trigonal indium gallium aluminum phosphide (InGaAlP3) (P3m1, #156), (11-20) surface plane, 5.9 Å thick film; LDA; electron affinity χ 5.15 eV
AgGaS2, (110) film, about 8 Å thick (on the ordered crystal's own axes); LDA; electron affinity χ 4.66 eV